When SrSiAs2 (I-42d) is calculated with DFT-PBEsol, the elastic stiffness c13 is 31.25 GPa, the elastic stiffness c33 is 46.61 GPa, the elastic stiffness c44 is 17.66 GPa, the VRH Poisson's ratio is 0.321, the polycrystalline longitudinal sound velocity is 4.124 km s⁻¹ and the transverse elastic wave velocity in the polycrystal is 2.117 km s⁻¹.
When ZrTaAg (P4/nmm) is calculated with PET-OMAD-S (machine-learned potential), the compression modulus is 128 GPa.
When KTlPb2Cl6 (R3) is calculated with DFT (LDA), the hole effective mass (harmonic mean over directions) is 0.532 m₀.
We ran GW (G0W0@r²SCAN) on ordered Sn0.4Ge0.6Se0.4Te0.6 (R3m) and found that its calculated Eg (direct) is 0.658 eV.
We ran DFT-PBEsol on Ta4Pd5Pt (Cmmm) and found that its formation energy is -0.4 eV atom⁻¹.
We ran DFT-r2SCAN on ordered Zn0.25Hg0.75S0.5Se0.5 (C2) and found that its average volume per atom is 26 A^3/atom.
We ran DFT-PBEsol on Al5P3Se3 (Pmm2) and found that its average volume per atom is 22 A^3/atom.
When ordered Zn0.5Cd0.5Se0.25S0.5Te0.25 (Cm) is calculated with PET-OMat-S (machine-learned potential), the compression modulus is 50 GPa.
When Pb2Ge3SeTe4 (Imm2) is calculated with r²SCAN+rVV10, the calculated band-gap energy is 0.5 eV.
We ran DFT (LDA) on cotunnite-type SrH2 and found that its calculated Eg (direct) is 3.588 eV.
We ran DFT-PBEsol on NaK2AgO2 (I4/mmm) and found that its calculated band-gap energy is 1.2 eV.
We ran Stillinger-Weber (force field) on ordered Cd0.6Hg0.4S0.2Te0.8 (Imm2) and found that its shear modulus (VRH average) is 19.69 GPa, its Young's modulus (Voigt–Reuss–Hill average) is 51.64 GPa, its VRH Poisson's ratio is 0.311, its polycrystalline longitudinal sound velocity is 3.282 km s⁻¹, its transverse elastic wave velocity in the polycrystal is 1.718 km s⁻¹ and its θD^el is 180.4 K.